Calculations on cubic perovskite barium metasilicate with rigid-ion Morse (force field) yield a bulk modulus K of 199 GPa.
Calculations on CeSn3O8 (Pm-3m) with DFT-HSE06 yield an atomic volume of 11.4 Å³/atom.
With DD-RSH-CAM, we obtain for KLi2SbS4 (I-42m) a theoretical direct gap Eg,dir of 4.285 eV.
Calculations on Ra3Sr2CaSe3Te3 (Cm, no. 8) with DFT-r2SCAN yield an average distance d_avg from Sr to the 6 nearest atoms of 3.280 angstrom and an average distance d_avg from Ca to the 6 nearest atoms of 3.206 angstrom.